r²SCAN run on orthorhombic TiNb2MoN4 [Pmm2] finished: E_f = -1.2 eV/atom
SevenNet-l3i5 (machine-learned potential) run on cubic PdSnTe [F-43m] finished: E_f = -0.3 eV/atom
PBEsol run on tetragonal Cu2AgZn [P4mm] finished: E_f = 0.0 eV/atom
HSE06 run on tetragonal MoRh2Al3 [P4/mmm] finished: E_f = -0.9 eV/atom